Calculations on the (110) surface of rock-salt SnSe (Fm-3m) (18.9 Å film) with LAK (remark: doubtful: it includes the strain energy of another functional's geometry) yield a surface energy per unit area of 0.13 J/m².
Calculations on the (10-10) surface of wurtzite CdTe (P63mc) (7.9 Å film) with PET-OMat-S (machine-learned potential) yield a surface energy per unit area of 0.17 J/m².
Calculations on the (0 0 1) surface plane of In (indium) (No. 139) (t_film = 11.6 Å) with PBE+rVV10L (remark: doubtful: it includes the strain energy of another functional's geometry) yield a surface energy per unit area of 0.56 J/m². Experiment gives In (I4/mmm) a mean surface energy of 0.63 J/m² (generally measured just below the melting point).
With DFT-PBE, we obtain for an orthorhombic lanthanum tantalate(0 1 0) slab (t_film = 14.7 Å) (remark: doubtful: it includes the strain energy of another functional's geometry) a surface energy per unit area of 0.77 J/m².